Calculations on La4Au3In in Pmm2 with DFT-r2SCAN yield a mean atoms-in-molecules (AIM) basin volume for La of 24.9 Å^3, a mean atoms-in-molecules (AIM) basin volume for Au of 32.8 Å^3 and a mean atoms-in-molecules (AIM) basin volume for In of 33.2 Å^3.

With DFT-r2SCAN, we obtain for Sc4ZrRh5 in P4/mmm a mean atoms-in-molecules (AIM) basin volume for Sc of 10.2 Å^3, a mean atoms-in-molecules (AIM) basin volume for Zr of 13.0 Å^3 and a mean atoms-in-molecules (AIM) basin volume for Rh of 22.9 Å^3.

Calculations on RaCe2Mn2O7 in I4/mmm with r²SCAN+U yield a mean atoms-in-molecules (AIM) basin volume for Ra of 23.5 Å^3, a mean atoms-in-molecules (AIM) basin volume for Ce of 17.4 Å^3, a mean atoms-in-molecules (AIM) basin volume for Mn of 7.9 Å^3 and a mean atoms-in-molecules (AIM) basin volume for O of 12.7 Å^3.

With r²SCAN+rVV10, we obtain for Bi2ZnS4 in Fd-3m a mean atoms-in-molecules (AIM) basin volume for Bi of 21.3 Å^3, a mean atoms-in-molecules (AIM) basin volume for Zn of 14.3 Å^3 and a mean atoms-in-molecules (AIM) basin volume for S of 29.0 Å^3.

Calculations on PbMgTeO6 in P-31c with DFT-r2SCAN yield a mean atoms-in-molecules (AIM) basin volume for Pb of 14.0 Å^3, a mean atoms-in-molecules (AIM) basin volume for Mg of 4.4 Å^3, a mean atoms-in-molecules (AIM) basin volume for Te of 8.4 Å^3 and a mean atoms-in-molecules (AIM) basin volume for O of 13.2 Å^3.

Calculations on PbSnTe2 in R3m with r²SCAN+rVV10 yield a mean atoms-in-molecules (AIM) basin volume for Pb of 31.0 Å^3, a mean atoms-in-molecules (AIM) basin volume for Sn of 25.9 Å^3 and a mean atoms-in-molecules (AIM) basin volume for Te of 39.9 Å^3.

With DFT-r2SCAN, we obtain for LiTaN2 in C2/c a mean atoms-in-molecules (AIM) basin volume for Li of 3.0 Å^3, a mean atoms-in-molecules (AIM) basin volume for Ta of 9.6 Å^3 and a mean atoms-in-molecules (AIM) basin volume for N of 14.1 Å^3.

Calculations on Sr2LaPd4Ge4 in Immm with DFT-r2SCAN yield a mean atoms-in-molecules (AIM) basin volume for Sr of 18.4 Å^3, a mean atoms-in-molecules (AIM) basin volume for La of 22.9 Å^3, a mean atoms-in-molecules (AIM) basin volume for Pd of 23.1 Å^3 and a mean atoms-in-molecules (AIM) basin volume for Ge of 21.6 Å^3.

Calculations on Rb2KCaCl5 in Immm with r²SCAN+rVV10 yield a mean atoms-in-molecules (AIM) basin volume for Rb of 28.3 Å^3, a mean atoms-in-molecules (AIM) basin volume for K of 26.1 Å^3, a mean atoms-in-molecules (AIM) basin volume for Ca of 12.3 Å^3 and a mean atoms-in-molecules (AIM) basin volume for Cl of 37.0 Å^3.

With r²SCAN+rVV10, we obtain for K3La2DyTe6 in C2/m a mean atoms-in-molecules (AIM) basin volume for K of 22.5 Å^3, a mean atoms-in-molecules (AIM) basin volume for La of 23.7 Å^3, a mean atoms-in-molecules (AIM) basin volume for Dy of 18.3 Å^3 and a mean atoms-in-molecules (AIM) basin volume for Te of 52.2 Å^3.

Calculations on MgGeO3 in Pmma with DFT-r2SCAN yield a mean atoms-in-molecules (AIM) basin volume for Mg of 4.9 Å^3, a mean atoms-in-molecules (AIM) basin volume for Ge of 7.6 Å^3 and a mean atoms-in-molecules (AIM) basin volume for O of 14.9 Å^3.

Calculations on LiGa(SeO4)2 in C2/m with DFT-r2SCAN yield a mean atoms-in-molecules (AIM) basin volume for Li of 3.3 Å^3, a mean atoms-in-molecules (AIM) basin volume for Ga of 6.9 Å^3, a mean atoms-in-molecules (AIM) basin volume for Se of 8.1 Å^3 and a mean atoms-in-molecules (AIM) basin volume for O of 14.5 Å^3.

Calculations on NbP4S10Cl5 in P-1 with r²SCAN+rVV10 yield a mean atoms-in-molecules (AIM) basin volume for Nb of 11.0 Å^3, a mean atoms-in-molecules (AIM) basin volume for P of 10.4 Å^3, a mean atoms-in-molecules (AIM) basin volume for S of 29.8 Å^3 and a mean atoms-in-molecules (AIM) basin volume for Cl of 29.0 Å^3.

Calculations on Ba2La2Cu2Fe2O11 in P4mm with r²SCAN+U yield a mean atoms-in-molecules (AIM) basin volume for Ba of 21.8 Å^3, a mean atoms-in-molecules (AIM) basin volume for La of 17.8 Å^3, a mean atoms-in-molecules (AIM) basin volume for Cu of 9.2 Å^3, a mean atoms-in-molecules (AIM) basin volume for Fe of 7.7 Å^3 and a mean atoms-in-molecules (AIM) basin volume for O of 11.9 Å^3.

With DFT-r2SCAN, we obtain for KBi3O4Cl2 in Amm2 a mean atoms-in-molecules (AIM) basin volume for K of 17.8 Å^3, a mean atoms-in-molecules (AIM) basin volume for Bi of 20.7 Å^3, a mean atoms-in-molecules (AIM) basin volume for O of 13.9 Å^3 and a mean atoms-in-molecules (AIM) basin volume for Cl of 30.6 Å^3.

Calculations on Hf4S in P2/c with DFT-r2SCAN yield a mean atoms-in-molecules (AIM) basin volume for Hf of 21.5 Å^3 and a mean atoms-in-molecules (AIM) basin volume for S of 19.9 Å^3.

With DFT-r2SCAN, we obtain for Sr2LaF7 in R3m a mean atoms-in-molecules (AIM) basin volume for Sr of 16.6 Å^3, a mean atoms-in-molecules (AIM) basin volume for La of 17.3 Å^3 and a mean atoms-in-molecules (AIM) basin volume for F of 14.3 Å^3.

With r²SCAN+U, we obtain for Ca2TiMoO6 in P21/c a mean atoms-in-molecules (AIM) basin volume for Ca of 11.4 Å^3, a mean atoms-in-molecules (AIM) basin volume for Ti of 6.8 Å^3, a mean atoms-in-molecules (AIM) basin volume for Mo of 10.3 Å^3 and a mean atoms-in-molecules (AIM) basin volume for O of 12.7 Å^3.

Calculations on Fe2Pt9Zn in P4/mmm with DFT-r2SCAN yield a mean atoms-in-molecules (AIM) basin volume for Fe of 9.4 Å^3, a mean atoms-in-molecules (AIM) basin volume for Pt of 16.4 Å^3 and a mean atoms-in-molecules (AIM) basin volume for Zn of 9.8 Å^3.

With r²SCAN+rVV10, we obtain for NaTlCa2Cl6 in R3 a mean atoms-in-molecules (AIM) basin volume for Na of 9.9 Å^3, a mean atoms-in-molecules (AIM) basin volume for Tl of 32.6 Å^3, a mean atoms-in-molecules (AIM) basin volume for Ca of 13.1 Å^3 and a mean atoms-in-molecules (AIM) basin volume for Cl of 34.6 Å^3.

With DFT-r2SCAN, we obtain for Ti6IrHg in Pm-3 a mean atoms-in-molecules (AIM) basin volume for Ti of 12.5 Å^3, a mean atoms-in-molecules (AIM) basin volume for Ir of 29.1 Å^3 and a mean atoms-in-molecules (AIM) basin volume for Hg of 27.1 Å^3.

Calculations on Bi2Ga2Al2O9 in Pbam with DFT-r2SCAN yield a mean atoms-in-molecules (AIM) basin volume for Bi of 20.2 Å^3, a mean atoms-in-molecules (AIM) basin volume for Ga of 8.5 Å^3, a mean atoms-in-molecules (AIM) basin volume for Al of 3.2 Å^3 and a mean atoms-in-molecules (AIM) basin volume for O of 13.6 Å^3.

Calculations on CeCuAsH in P-3m1 with DFT-r2SCAN yield a mean atoms-in-molecules (AIM) basin volume for Ce of 20.2 Å^3, a mean atoms-in-molecules (AIM) basin volume for Cu of 14.2 Å^3, a mean atoms-in-molecules (AIM) basin volume for As of 24.6 Å^3 and a mean atoms-in-molecules (AIM) basin volume for H of 6.2 Å^3.

Calculations on GeO in Pbcm with r²SCAN+rVV10 yield a mean atoms-in-molecules (AIM) basin volume for Ge of 17.7 Å^3 and a mean atoms-in-molecules (AIM) basin volume for O of 12.0 Å^3.

Calculations on La2CuAu in Pmn21 with DFT-r2SCAN yield a mean atoms-in-molecules (AIM) basin volume for La of 25.3 Å^3, a mean atoms-in-molecules (AIM) basin volume for Cu of 23.9 Å^3 and a mean atoms-in-molecules (AIM) basin volume for Au of 31.2 Å^3.

Calculations on BaSrMnTe3 in Cmcm with r²SCAN+rVV10 yield a mean atoms-in-molecules (AIM) basin volume for Ba of 29.7 Å^3, a mean atoms-in-molecules (AIM) basin volume for Sr of 19.9 Å^3, a mean atoms-in-molecules (AIM) basin volume for Mn of 16.7 Å^3 and a mean atoms-in-molecules (AIM) basin volume for Te of 49.0 Å^3.

With DFT-r2SCAN, we obtain for YPdAs2 in P4/nmm a mean atoms-in-molecules (AIM) basin volume for Y of 15.1 Å^3, a mean atoms-in-molecules (AIM) basin volume for Pd of 17.2 Å^3 and a mean atoms-in-molecules (AIM) basin volume for As of 23.2 Å^3.

With DFT-r2SCAN, we obtain for ScV2Al4 in I4/mmm a mean atoms-in-molecules (AIM) basin volume for Sc of 12.0 Å^3, a mean atoms-in-molecules (AIM) basin volume for V of 14.1 Å^3 and a mean atoms-in-molecules (AIM) basin volume for Al of 18.3 Å^3.

With DFT-r2SCAN, we obtain for Sc6MnCu5 in Immm a mean atoms-in-molecules (AIM) basin volume for Sc of 11.8 Å^3, a mean atoms-in-molecules (AIM) basin volume for Mn of 22.6 Å^3 and a mean atoms-in-molecules (AIM) basin volume for Cu of 23.0 Å^3.

Calculations on beta-TlB3O5 with DFT-r2SCAN yield a mean atoms-in-molecules (AIM) basin volume for Tl of 30.3 Å^3, a mean atoms-in-molecules (AIM) basin volume for B of 1.4 Å^3 and a mean atoms-in-molecules (AIM) basin volume for O of 15.2 Å^3.

Calculations on Pd3Au8 in C2/m with DFT-r2SCAN yield a mean atoms-in-molecules (AIM) basin volume for Pd of 15.3 Å^3 and a mean atoms-in-molecules (AIM) basin volume for Au of 17.3 Å^3.

Calculations on ordered RaSe0.25S0.75 in Cmmm with r²SCAN+rVV10 yield a mean atoms-in-molecules (AIM) basin volume for Ra of 32.7 Å^3, a mean atoms-in-molecules (AIM) basin volume for Se of 43.5 Å^3 and a mean atoms-in-molecules (AIM) basin volume for S of 39.5 Å^3.